Simulation summary

crystal, space group, case, functional, specific surface energy [J/m2]
Ta₃Mo, "I4/mmm, no. 139", "(100)-oriented surface, d_slab = 9.2 Å", r²SCAN+SOC, 2.7